rev-vdW-DF2 predicts that the loss of one O atom from adsorbed RuO2 to the Al/Ru-terminated RuAl(110) surface, leaving RuO* and O* has a ruthenium-oxygen distance in the activated complex (bond being broken) of 3.00 Å, a TS imaginary mode frequency with a frozen slab (absolute value) of 94 cm-1, a net QTAIM charge on the adsorbate in the transition state of -2.26 e and a ZPE correction to the forward barrier of -0.02 eV.